Calculated properties

When the (001) face of tetragonal CdIn₂Se₄ (space group I4̄2m) is calculated with r2SCAN+rVV10, the ionization potential is 5.4 eV.